DFT results

formula & symmetry & theory & result \\
\hline
K2CoWO2(PO4)2 & P4_12_12, no. 92 & r2SCAN+U & nearest neighbours (P–O) 1.51 Å; nearest neighbours (W–O) 1.76 Å; nearest neighbours (Co–O) 2.06 Å; nearest neighbours (K–O) 2.65 Å \\
Rb5AuO2S & P4/mmm, no. 123 & r2SCAN+rVV10 & computed least direct gap with spin-orbit coupling 1.39 eV \\
BaHo2PdO5 & P4/mbm, no. 127 & r2SCAN shifted to the HSE06 gap & refractive index at 589 nm (across c) 2.16; refractive index at 589 nm (along c) 2.27 \\
Y2WO6 & P4_2/mnm, no. 136 & r2SCAN shifted to the HSE06 gap & refractive index at 589 nm (across c) 2.13; refractive index at 589 nm (along c) 2.19 \\
Ca2PdPt & Fm-3m, no. 225 & DFT (r2SCAN) & mean Bader charge (Ca) 1.35 e; mean Bader charge (Pd) -1.07 e; mean Bader charge (Pt) -1.63 e \\
TeSO4 & Ima2, no. 46 & DFT (r2SCAN) & distance to the next valence band 0.42 eV \\
Rb2ScV3F12 & R-3m, no. 166 & r2SCAN+U & energy of formation -3.4 eV per atom \\
CuNiSbS3 & P212121 & DFT (r2SCAN) & electrons per atom (filled shells, Sb 5p) 2.5; electrons per atom (filled shells, S 3p) 4.7; band centre from the valence band top (filled shells, S 3p) -4.07 eV \\
MgMn10N8 & C2/m & DFT (r2SCAN) & mean Bader charge (Mg) 1.69 e; mean Bader charge (Mn) 1.14 e; mean Bader charge (N) -1.64 e \\
PdTeSe & P3m1, no. 156 & r2SCAN+rVV10 & resistivity times mean free path along worst axis 16.5 ×10⁻¹⁶ Ω m² \\
YPdPtIn & P-6m2, no. 187 & DFT (r2SCAN) & volume 20 Å³ per atom \\
Tl3Y2PuS6 & C2/m, no. 12 & r2SCAN+rVV10 & energy of formation -1.7 eV per atom \\